Simulation summary

the reaction RuO(cymene)* → Ru(cymene)* + O* on Ru(10-15) precovered with 8.9 O per nm² (1.69 nm² cell, cymene: p-cymene) was studied in harmonic transition-state theory on r²SCAN+rVV10//rev-vdW-DF2 (remark: the same calculation in rev-vdW-DF2 missed its lab check on clean surfaces' barriers; the layer rearranges into a lower form than its reference; the layer has a lower arrangement that the search missed; the search may have missed a lower arrangement of the layer), where its lg(k_rev/s⁻¹) at 300 °C, site-normalised, unit coverages equals 1.5.